First-principles data

BaSrOS [R3m] / revTPSS (remark: doubtful: it includes the strain energy of another functional's geometry) / formation energy: -2.32 eV/atom